First-principles data

formula; space group; system; theory; result
Er3CrS6; Pnnm; at 300 K; r2SCAN; "κ_L 2.6 W/(m·K); lattice thermal conductivity κ_l in the absence of isotopic disorder 2.7 W/(m·K); lattice thermal conductivity of a polycrystal with 100 nm grains 1.9 W/(m·K); lattice thermal diffusivity 1.4 mm²/s; C_V/V 1.94 MJ/(m³ K); C_v-weighted anharmonic phonon linewidth as % of frequency 1.6"
UVSe3; Pnma; at 300 K; r2SCAN; "κ_L 1.9 W/(m·K); lattice thermal conductivity κ_l in the absence of isotopic disorder 1.9 W/(m·K); lattice thermal conductivity of a polycrystal with 100 nm grains 1.4 W/(m·K); lattice thermal diffusivity 1.1 mm²/s; C_V/V 1.75 MJ/(m³ K); C_v-weighted anharmonic phonon linewidth as % of frequency 1.5"
lithium holmium tetraphosphate (LiHoP₄O₁₂); No. 15; at 300 K; r2SCAN; "a-axis phonon thermal conductivity κ_ph 3.1 W/(m·K); κ_ph ∥ b 2.6 W/(m·K); phonon thermal conductivity parallel to c 2.7 W/(m·K)"
Ra₃In₂O₅Cl₂; No. 139; at 300 K; r2SCAN; "κ_L 2.2 W/(m·K); lattice thermal conductivity κ_l in the absence of isotopic disorder 2.2 W/(m·K); lattice thermal conductivity of a polycrystal with 100 nm grains 1.7 W/(m·K); lattice thermal diffusivity 1.2 mm²/s; C_V/V 1.86 MJ/(m³ K); C_v-weighted anharmonic phonon linewidth as % of frequency 4.1"